Ta3NbN4O4 (space group Cm) by AM05 (remark: doubtful: it includes the strain energy of another functional's geometry) → E_mix (ref. TaNO and NbNO, both C2/m) 6.106 meV atom⁻¹